Simulation summary

crystal & symmetry & case & theory & remark & reciprocal of the direction-averaged inverse hole effective mass [m_e] \\
\hline
InAl2GaO6 & R3 & - & PBE+D3 & doubtful & 1.944 \\
Ga3Se2S & Cm & 2D form, number of layers: 2 & PBE+D3(BJ) & doubtful & 2.225 \\
KNaBi8O12I2 & Immm & - & DFT-PBE & doubtful & 1.489 \\
ScBi3O4S2 & Amm2 & - & DFT-PBEsol & - & 0.557 \\